First-principles data

Formula & Space group & Case & Method & Remark & Result \\
\hline
NbS2 & R3m & 2D form, 2-layer & TM & - & E_vac − E_F 5.35 eV \\
Mg8Bi & I4/mmm & (100) face, 4.9 Å thick film & DFT-r2SCAN & - & avg. NN distance r_NN 3.163 Å; separation of the film's two opposite outermost atomic planes 3.216 Å; closest atom–atom distance 3.130 Å \\
Au & Im-3m & substitutional iron dopant, site fraction 1/32 & r2SCAN+rVV10 & doubtful: the run may have ended in a false, metastable or unconverged electronic or spin state & D(E) averaged from about 0.4 eV below to about 0.4 eV above E_F 0.313 states/eV per atom; near-E_F spin polarization -15.22 %; net spin magnetisation per cell 3.099 μB; maximum local spin moment 3.343 μB \\
cubic BaTiO3 & Pm-3m & - & DFT-PBEsol & - & maximum zone-centre vibrational frequency of the computational cell 749.0 1/cm \\
MgHfNi4 & F-43m & neutral hydrogen in an interstitial position, 24-atom supercell & DFT-r2SCAN & - & largest displacement of a host atom 0.108 Å \\
Sr2GeO4 & P21/m & neutral Sr vacancy (site 1 of 2), 28-atom cell & DFT-r2SCAN & - & net spin magnetisation per cell 2 μB; maximum local spin moment 0.508 μB \\
CdSe & Fm-3m & lithium-for-cadmium substitution, site fraction 1/16 & vdW-DF & doubtful: it includes the strain energy of another functional's geometry & substitution energy -0.72 eV \\
Pt3Ni7 & C2/m & - & DFT-r2SCAN & - & closest atom–atom distance 2.520 Å \\